Computed values

* Hf (P63/mmc), C trapped at a vacancy, C next to 6 Hf: r²SCAN+rVV10 on rescaled r²SCAN geometries (remark: not checked against measurements; a site further from the vacancy may bind it more) Eb of interstitial C to the vacancy (no ZPE, Eb > 0 for attraction) -0.06 eV, C–vacancy binding energy (relative to interstitial C, positive for attraction, with r2SCAN ZPE correction) -0.06 eV
* IrO2 (#136), bound C–vacancy pair, with the vacancy on the O site,, carbon with 3 Ir and 1 O in its coordination shell: DFT-r2SCAN (remark: not checked against measurements) Eb of interstitial C to the vacancy (no ZPE, Eb > 0 for attraction) 4.58 eV, vacancy trapping energy of interstitial carbon with zero-point correction (positive when trapping is favorable) 4.60 eV